First-principles data

Crystal & Case & Theory & Remark & Result \\
\hline
amorphous mixed oxide of indium, gallium and zinc in the atomic proportions 2:3:1 & O atom (bonded to 2 In, 1 Ga and 1 Zn; 2.76 Å from the defect) at an O vacancy holding two H (charge 0; as two H on metals; the missing O was bonded to 1 In and 2 Ga; nearest metals Ga at 2.0 Å, In at 2.1 Å, Ga at 2.5 Å, In at 3.0 Å and Ga at 3.4 Å) & HSE06 on r²SCAN geometries & such values missed their lab check; a learned potential made the glass & ¹⁷O C_Q 5.01 MHz \\
amorphous mixed oxide of indium, gallium and zinc in the atomic proportions 1:3:2 & O atom (bonded to 2 Ga and 1 Zn; to 3 Ga and 1 Zn without the defect; 3.20 Å from the defect) at an O vacancy with one H 2.5 Å away (charge -1; as H on metal; the missing O was bonded to 2 In, 1 Ga and 1 Zn; the metals nearest to the vacant site are In at 1.8 Å, In at 1.9 Å, Ga at 2.3 Å, Zn at 2.5 Å and Zn at 3.7 Å) & r2SCAN & such values missed their lab check; a learned potential made the glass; metals trap two of the electrons, and in HSE06 such forms are almost never as stable as charge +1 & ¹⁷O C_Q -4.03 MHz; electric field gradient asymmetry parameter 0.72 \\
Ga-Zn-O in the amorphous phase (Ga:Zn at. ratio 5:1) & O atom (bonded to 3 Ga and 1 Zn at 1.88 to 2.16 Å), melt-quench model no. 4, without defects & r²SCAN with semicore states & such values missed their lab check; a learned potential made the glass & ¹⁷O C_Q 2.35 MHz \\
In-Ga-O in the amorphous phase (In:Ga at. ratio 2:1) & O atom (bonded to 2 In and 1 Ga; 3.81 Å from the defect) at interstitial H (charge -1; as a hydroxyl; nearest metals Ga at 2.4 Å, In at 2.5 Å, In at 2.6 Å, In at 2.6 Å and In at 2.9 Å) & HSE06 on r²SCAN geometries & such values missed their lab check; a learned potential made the glass; it may ionize in a larger cell; metals trap two of the electrons, and in HSE06 such forms are almost never as stable as charge +1 & ¹⁷O C_Q 5.03 MHz \\
In-Ga-O in the amorphous phase (In:Ga at. ratio 1:1) & O atom (neighbours Ga at 1.84 Å (which has 4 O), Ga at 1.86 Å (4 O), In at 2.16 Å (5 O); 3.61 Å from the defect) at an O vacancy (charge +2; the missing O was bonded to 1 In and 2 Ga; nearest metals Ga at 1.8 Å, In at 1.9 Å, Ga at 2.9 Å, Ga at 3.2 Å and In at 3.7 Å) & r2SCAN & such values missed their lab check; a learned potential made the glass; the sign means little, as η is near 1 & ¹⁷O C_Q 5.15 MHz; electric field gradient asymmetry parameter 0.88 \\
In-Zn-O in the amorphous phase (In:Zn at. ratio 5:1) & O atom (bonded to 4 In at 2.08 to 2.20 Å), melt-quench model no. 3, without defects & r²SCAN with semicore states & such values missed their lab check; a learned potential made the glass & ¹⁷O C_Q 2.04 MHz \\
Ga-Zn-O in the amorphous phase (Ga:Zn at. ratio 2:1) & O atom (bonded to 2 Ga and 2 Zn; to 2 Ga and 1 Zn without the defect; 3.26 Å from the defect) at interstitial H (charge +1; as a hydroxyl; nearest metals Ga at 2.3 Å, Zn at 2.6 Å, Zn at 2.6 Å, Ga at 3.0 Å and Zn at 3.3 Å) & LAK on r²SCAN geometries & such values missed their lab check; a learned potential made the glass & ¹⁷O C_Q -2.87 MHz \\
amorphous In-Ga-Zn oxide (In:Ga:Zn = 5:1:3) & O atom (of a hydroxyl; neighbours Ga at 1.97 Å (which has 4 O), In at 2.16 Å (5 O), Zn at 2.35 Å (5 O); H at 0.994 Å; 0.99 Å from the defect) at interstitial H (charge +1; as a hydroxyl; nearest metals Ga at 2.3 Å, In at 2.5 Å, Ga at 2.8 Å, In at 2.9 Å and Zn at 3.0 Å) & HSE06 on r²SCAN geometries & such values missed their lab check; a learned potential made the glass; includes a lasting rearrangement of the glass; the sign means little, as η is near 1 & ¹⁷O C_Q 3.98 MHz; electric field gradient asymmetry parameter 0.91 \\
Ga-Zn-O in the amorphous phase (Ga:Zn at. ratio 1:1) & O atom (bonded to 4 Zn at 1.95 to 2.06 Å), melt-quench model no. 7, without defects & r²SCAN with semicore states & such values missed their lab check; a learned potential made the glass & ¹⁷O C_Q -1.39 MHz \\
amorphous In-Ga oxide (In:Ga = 3:1) & O atom (bonded to 4 In; 3.98 Å from the defect) (the higher in coupling of 2 such) at interstitial H (charge +1; as a hydroxyl; nearest metals In at 2.6 Å, In at 2.6 Å, In at 2.6 Å, In at 2.8 Å and In at 3.2 Å) & r2SCAN & such values missed their lab check; a learned potential made the glass; includes a lasting rearrangement of the glass & ¹⁷O C_Q 2.20 MHz; electric field gradient asymmetry parameter 0.67 \\
amorphous InGaZnO4 (cooled at 3 K/ps) & O atom (bonded to 1 In, 1 Ga and 1 Zn at 1.84 to 2.20 Å) (the higher in coupling of 2 such), defect-free, quenched sample 6 & LAK on r²SCAN geometries & such values missed their lab check; a learned potential made the glass & ¹⁷O C_Q 4.89 MHz \\
Ga-Zn-O in the amorphous phase (Ga:Zn at. ratio 1:2) & O atom (bonded to 2 Ga and 1 Zn; 1.89 Å from the defect) at interstitial H (charge +1; as a hydroxyl; nearest metals Zn at 2.3 Å, Zn at 2.4 Å, Ga at 2.5 Å, Zn at 2.5 Å and Zn at 2.5 Å) & HSE06 on r²SCAN geometries & such values missed their lab check; a learned potential made the glass & ¹⁷O C_Q 5.61 MHz \\